DFT results

thallium gallium ditelluride (TlGaTe2), free-standing 2D crystal by PBE (remark: doubtful) -> ionization energy 4.7 eV
TlBr, sheet by LDA -> ionization energy 5.4 eV
titania (TiO2), free-standing 2D crystal by PBE -> ionization energy 8.3 eV
germanium monophosphide (GeP), free-standing 2D crystal, biaxial strain ε_∥ = -1% by PBEsol -> ionization energy 5.6 eV
WMoS4, free-standing 2D crystal, uniaxially strained in-plane by -0.75%, normal to a shortest lattice vector by HSE06 -> ionization energy 6.3 eV
Pt3GeSe4, free-standing 2D crystal by PBEsol (remark: doubtful) -> ionization energy 5.6 eV
PbSnO2, free-standing 2D crystal, ε_xx = +1.5%, other strain components zero, x ∥ shortest lattice vector by PBEsol (remark: doubtful) -> ionization energy 5.7 eV
CdZnCl4, free-standing 2D crystal, biaxial strain ε_∥ = +3% by HSE06@PBE -> ionization energy 9.0 eV
zirconium(IV) sulfide (ZrS2), free-standing 2D crystal by PBEsol -> ionization energy 6.5 eV
BiSbSe2Te, free-standing 2D crystal by PBE+D3 -> ionization energy 5.5 eV
WSeTe, sheet, +2.4% biaxial strain in its plane by HSE06@PBE -> ionization energy 5.0 eV
AsSbS3, sheet by PBEsol (remark: doubtful) -> ionization energy 5.9 eV
Al2SeS, free-standing 2D crystal by PBE0@PBE -> ionization energy 6.1 eV
platinum(IV) selenide (PtSe2), free-standing 2D crystal by r2SCAN -> ionization energy 6.0 eV
GeSe, sheet by PBE -> ionization energy 5.1 eV
yttrium(III) iodide (YI3), free-standing 2D crystal, keeping the SbI3 lattice by PW91 -> ionization energy 6.4 eV
HfTiS4, free-standing 2D crystal, biaxial strain ε_∥ = +3% by PBE -> ionization energy 6.4 eV
Pd2TeSeS2, free-standing 2D crystal, biaxial strain ε_∥ = +1% by PBE (remark: doubtful) -> ionization energy 5.2 eV
ZrSn3S8, free-standing 2D crystal, biaxial strain ε_∥ = -2.4% by PBE -> ionization energy 6.5 eV
InSbSTe2, free-standing 2D crystal, keeping the BiSbSTe2 lattice by PBE (remark: doubtful) -> ionization energy 5.7 eV
tin(II) selenide (SnSe), free-standing 2D crystal by optB86b-vdW -> ionization energy 4.4 eV
stannous oxide (SnO), free-standing 2D crystal, +4% in-plane uniaxial strain perpendicular to the shortest lattice vector, other dimensions fixed by WC -> ionization energy 5.5 eV
Mo2SeTe3, free-standing 2D crystal, uniaxial strain of +0.5% parallel to the shortest primitive vector by PBEsol (remark: doubtful) -> ionization energy 5.1 eV
WMoSe4, free-standing 2D crystal by PBE0@PBE -> ionization energy 5.7 eV
MgSn2O3, sheet, +1% uniaxial strain along a shortest lattice vector by LDA -> ionization energy 5.1 eV
molybdenum(IV) sulfide (MoS2), free-standing 2D crystal, biaxial strain ε_∥ = +0.8% by HSE06 -> ionization energy 6.4 eV
ScBiTa2O4S4, sheet by WC (remark: doubtful) -> ionization energy 5.4 eV
SnSb2S2Te2, free-standing 2D crystal, biaxial strain ε_∥ = +1% by PBE (remark: doubtful) -> ionization energy 4.6 eV
SnSSe, sheet, +1.5% biaxial strain in its plane by PBE+SOC (remark: doubtful) -> ionization energy 6.1 eV
BiSb3Te6, free-standing 2D crystal, biaxial strain ε_∥ = +1% by PBEsol+D3(BJ) -> ionization energy 5.1 eV
bismuth telluride chloride (BiTeCl), free-standing 2D crystal, ε_xx = +1.6%, other strain components zero, x ∥ shortest lattice vector by PBE (remark: doubtful) -> ionization energy 5.9 eV
Sn2ZrS6, free-standing 2D crystal by r2SCAN -> ionization energy 7.2 eV